Computed values

compound; method; remark; minimum W-W distance [angstrom]
Σ37 (743)[-111] symmetric tilt grain boundary in bcc W; r2SCAN; may depend on the cell's size; 2.54